Simulation summary

Compound	Symmetry	Theory	net magnetization [μB per atom]
LiMgSn2Ta3WO16	P-421m	r2SCAN	0.00
Ni2PtB3	Cmcm	r2SCAN	0.00
La4Co3WO12	P21/c	r2SCAN+U	0.00
Be31InAsTe31	Cm	r2SCAN	0.00
lead-tin yellow type I (Pb2SnO4)	P42/mbc	r2SCAN	0.00
NiAs2O6	P-31m	r2SCAN	0.00
Cs2Mg8SbAs5	P4/mmm	r2SCAN	0.00
Ta6RhGa	Pm-3	r2SCAN	0.00